indium zinc oxide (amorphous, 1 In per 3 Zn), Zn atom (neighbours O at 1.93, 1.94 and 1.96 Å; H at 1.68 Å; nearest metal Zn at 2.70 Å; 1.68 Å from the defect) at interstitial H (charge -1; as H on metal; nearest metals Zn at 1.7 Å, In at 1.9 Å, Zn at 2.2 Å, In at 2.5 Å and Zn at 2.9 Å); HSE06 ΔSCF on r²SCAN geometries (remark: not checked against measurements; a learned potential made the glass; usually not the lowest form at this charge; without the cell's charged background, about 0.2 eV higher per unit of positive charge); Zn 2p core-level binding energy shift relative to the Zn average in the defect-free film -0.12 eV